Simulation summary

[HISS + one-dimensional multiphonon theory with HSE06 coupling] beta-Si3N4 (No. 176), Si-site Mg (MgSi), N↑ − N↓ equivalent to 2 μB at q = 0 and 1 μB at q = -1 (remark: from an extrapolated curve; near or past the s-wave limit, so it only shows fast capture; such values missed their lab check badly, and real capture can be far faster): direct multiphonon capture cross-section at 300 K (hole capture at charge -1) = 4e-12 cm²
[r²SCAN] clean Si(100)-p(2×2) with buckled dimers, one impact of a neutral 35 eV Ar atom, incident along the normal, on a line that passes 1.79 Å from Si at the top and 0.84 Å from Si 1.4 Å below the top, slab at 0 K, at the moment of the greatest force on the projectile (remark: not checked against measurements; one trajectory, not a mean): potential energy (relative to the slab at rest and the projectile far away) = 11.69 eV
[ωB97M-V/C-PCM//B3LYP-D4 with no outer waters] [VO(H2O)5]²⁺ + NH3 ⇌ [VO(NH3)(H2O)4]²⁺ + H2O in water (remark: the same calculation in ωB97M-V/SMD missed its lab check): log10 of the binding constant at 25 °C = 7.4
[a collision-limit estimate on CCSD(T)//PBE0-D3(BJ)] gas-phase reaction MnI(CO)5 → MnI(CO)4 + CO (remark: not checked against measurements): log10 of an upper bound on the high-pressure rate constant in s⁻¹ (200 °C) = 4.5, log10 of an upper bound on the high-pressure rate constant in s⁻¹ (300 °C) = 6.9, log10 of an upper bound on the high-pressure rate constant in s⁻¹ (400 °C) = 8.6
[r2SCAN+rVV10] Ga(iPr)3 adsorbed on bare Cu(111), coverage 0.67 per nm², reacted: split into GaC6H14 (on Cu) and C3H7 (on Cu), 1 Ga-C bond opened (remark: this method missed its lab check; other products may be lower): reactive adsorption energy from the gas (negative if exothermic) = -1.73 eV
[RPBE//rev-vdW-DF2] surface reaction TiCl4(ads) + H(ads) → TiCl3(ads) + HCl(ads) on Si-terminated C49 TiSi2(021) (a < c < b setting) (remark: this method puts whole depositions too far uphill; the surface itself rearranges): reaction energy (each species adsorbed separately) = 0.97 eV
[r²SCAN] AlN, Al-site Ca (CaAl), most stable geometry for each charge state (remark: not checked against measurements): transition level above valence band (+1/0) = 0.08 eV, pressure coefficient of the transition level's height above the valence band (+1/0) = -2 meV/GPa, pressure coefficient of the transition level's depth below the conduction band (+1/0) = 44 meV/GPa
[PBEsol on r2SCAN+rVV10 geometries] Mo/o-Hf0.5Zr0.5O2/Mo stack in short circuit ((001)-oriented Pca2_1 film, (110)-oriented metal), 8 cation planes thick, ordered alloy, bcc Mo strained to fit the film, abrupt single-domain model, polarization counted from cubic fluorite, with 1/2 O removed for each outermost cation at its top interface, polarized toward the top interface (remark: not checked against measurements): out-of-plane electric field in the film (negative if it opposes the polarization) = -3.1 MV/cm
[scalar-relativistic MP2] isolated neutral As–Sr atom pair, lowest-lying state found, classical elastic scattering, repulsive part of the interaction, vs. relative kinetic energy (remark: not checked against measurements): momentum-transfer cross section (at 100 eV) = 4.59 Å², momentum-transfer cross section (at 300 eV) = 2.76 Å², momentum-transfer cross section (at 1000 eV) = 1.46 Å², momentum-transfer cross section (at 3000 eV) = 0.772 Å²
[r2SCAN + SOC + Boltzmann transport with a constant mean free path] YB12 (No. 225), r²SCAN geometry (remark: not checked against measurements): transverse orbital magnetoresistance Δρ/ρ (averaged over three axes, with field times mean free path at 100 T nm) = 0.32 %, transverse orbital magnetoresistance Δρ/ρ (averaged over three axes, with field times mean free path at 1000 T nm) = 14 %, longitudinal orbital magnetoresistance Δρ/ρ (averaged over three axes, with field times mean free path at 100 T nm) = 0.16 %, longitudinal orbital magnetoresistance Δρ/ρ (averaged over three axes, with field times mean free path at 1000 T nm) = 5.4 %
[HSE06 (relaxed in HSE06)] N_O in amorphous In-Ga oxide (In:Ga = 1:1), at an O site originally bonded to Ga at 1.82 Å, In at 2.03 Å, Ga at 2.11 Å (remark: a learned potential made the glass; not checked against measurements, and a related check on crystals missed; one site in one model; includes a lasting rearrangement of the glass): reaction energy of filling the O vacancy (negative if favourable) (from ½N2, charge 0 when empty and -1 when filled, Fermi level at the conduction band minimum) = 0.81 eV
[HSE06 ΔSCF on r2SCAN+rVV10 geometries] am-SiO2 with a surface OH concentration of 4.1 per nm², C atom (in a molecule with no bond to the surface; bonded to 2 H, C and Si) of intact adsorbed Si(nPr)(OMe)3, adsorbate coverage of 0.69 per nm² (remark: not checked against measurements; one small patch, and a learned potential made the glass; the surface is metastable, as it has a lower form): core-level C 1s binding-energy shift (relative to C bonded to 2 H, C and Si in gaseous Si(nPr)(OMe)3) = -0.26 eV
[r2SCAN+rVV10//rev-vdW-DF2] Zr5Al3 (No. 140) (remark: a lower electronic state may exist; only collinear orders in a small cell were searched): net magnetic moment per formula unit = 2.61 μB, largest atomic moment = 0.56 μB
[ωB97M-V//ωB97X-D3(BJ)] gaseous TiFCl, name: chlorofluorotitanium (remark: not checked against measurements): adiabatic ionization energy = 7.97 eV, vertical electron affinity = 1.12 eV
[LAK on r2SCAN geometries] amorphous gallium zinc oxide with an atomic Ga:Zn ratio of 1:1, O atom (bonded to 3 Ga at 1.85 to 1.87 Å), defect-free, melt-quenched sample 2 (remark: such values missed their lab check; a learned potential made the glass): quadrupole coupling C_Q of ¹⁷O = 4.49 MHz
[GGA-PBEsol] anatase TiO2 with 4 Ga for Ti and 2 O vacancies in 8 formula units, lowest arrangement found, stress-free, space group P1, the ideal anatase cell's axes a ≤ b (remark: not checked against measurements; the anatase cell is probably only metastable; the anatase cell is partly reconstructed): lattice constant a = 3.383 Å, lattice constant b = 3.756 Å, lattice constant c = 10.047 Å, volume per formula unit = 31.90 Å³, largest deviation of a cell angle from 90° = 1.6 degrees